Calculated properties

| Formula | System | Functional | Remark | Change in enthalpy on reaction, ΔH, at 298 K [eV] |
|---|---|---|---|---|
| reaction Ru(dmpd)2(g) + 7 N2H4(g) → Ru(s) + 14 HCN(g) + 18 H2(g) | dmpd: 2,4-dimethylpentadienyl | CCSD(T) with measured sublimation enthalpies | - | 10.55 |
| reaction MoO2(acac)2(g) + 1/2 CH3OH(g) → Mo(s) + 4 CH3CHO(g) + 5/2 CO(g) | acac: acetylacetonate | ωB97M-V with measured sublimation enthalpies | this method missed its lab check | 3.39 |
| the reaction Rh(hfac)(CO)2(g) + 2 NH3(g) → Rh(s) + CF3CHO(g) + 2 HCN(g) + 3 CO(g) + 1/2 H2(g) + 3 HF(g) | hfac: hexafluoroacetylacetonate | ωB97M-V with measured sublimation enthalpies | this method missed its lab check | 3.20 |
| reaction Ni(dmap)2(g) + SiH3N(CH3)2(g) → NiSi(s) + 2 CH3N(CH3)CH2C(CH3)O(g) + CH3NCH2(g) + 3 H2(g) | dmap: 1-dimethylamino-2-propoxide | CCSD(T) with measured sublimation enthalpies and rev-vdW-DF2's formation energy of the solid | - | 1.52 |
| the reaction NbI5(g) + 13/4 SiH3N(CH3)2(g) → NbSi2(s) + 5/4 SiI4(g) + 13/4 CH3NCH2(g) + 13/2 H2(g) | - | ωB97M-V with measured sublimation enthalpies and rev-vdW-DF2's formation energy of the solid | this method missed its lab check | 1.16 |
| reaction Ir(EtCp)(chd)(g) + 3/2 HCHO(g) → Ir(s) + C6H6(g) + 7/2 C2H4(g) + 3/2 CO(g) | chd: 1,3-cyclohexadiene | CCSD(T) with measured sublimation enthalpies | - | 0.89 |
| reaction Ni(CO)₄(g) + 2 SiH₃CH₃(g) → NiSi₂(s) + 4 CO(g) + 2 H₂(g) + 2 CH₄(g), per Ni(CO)₄ consumed | - | CCSD(T) with measured sublimation enthalpies and rev-vdW-DF2's formation energy of the solid | - | -0.15 |
| the reaction TaBr5(g) + 7/3 [AlCl3]2(g) + 7 H2(g) → Al3Ta(s) + 5/3 AlBr3(g) + 14 HCl(g) | - | ωB97M-V with measured sublimation enthalpies and rev-vdW-DF2's formation energy of the solid | this method missed its lab check | 14.44 |